Calculations on Al5P3As2 (space group I-4m2) with hybrid DFT (HSE06) yield a theoretical minimum direct band gap of 2.354 eV.